Computed values

Compound & Functional & Mass per unit volume [g/cm³] & Energy above the convex hull of competing phases [meV per atom] & Atomization energy per atom [eV per atom] & Density of states at the Fermi level [per eV per atom] \\
\hline
L21 Fe$_2$GaV & r2SCAN & 7.94 & 18 & 4.37 & 0.35 \\